Simulation summary

[DFT-PBE] ZrNbF6 (space group Fm-3m, No. 225), (001) in-plane biaxial strain of +3%: theoretical energy band gap = 0.00 eV
[revPBE] Cs3Bi2 (space group C2/c, No. 15), +0.5% axial strain in the [100] direction: theoretical energy band gap = 0.00 eV
[r2SCAN+rVV10] MgCoO2 (space group Cm, No. 8): theoretical energy band gap = 1.17 eV
[PBE0@PBE] AlBN2 (space group Pmm2, No. 25): theoretical energy band gap = 4.38 eV
[DFT-r2SCAN] Co3PtPd8Ni4 (space group R3m, No. 160): theoretical energy band gap = 0.00 eV
[PBE0] hexagonal Gd2O3 (space group P-3m1): theoretical energy band gap = 6.20 eV; vs observed: Gd2O3 (Ia-3): band gap 5.3 eV (approximate)
[DFT (LDA)] NbHfO4 (space group Cmmm, No. 65), same cell size and shape as NbTiO4: theoretical energy band gap = 0.00 eV
[DFT-PBE] TiSiO4 (space group F-43m), +1.2% shear strain between [110] and [001]: theoretical energy band gap = 4.03 eV
[HSE03] tetragonal lead titanate (space group P4mm, No. 99): theoretical energy band gap = 2.66 eV
[PBEsol+SOC] Pb2HgS2Te (space group I4mm): theoretical energy band gap = 0.00 eV
[DFT-PBE] N-phase sodium niobate: theoretical energy band gap = 2.88 eV; vs observed: NaNbO3 (Pbcm): band gap 3.4 eV (photoconductivity)
[r2SCAN+rVV10] TiFeO3 (space group R3c), on the lattice of ScFeO3 (remark: doubtful: the gap is so narrow that the bands may be crossed or inverted): theoretical energy band gap = 0.11 eV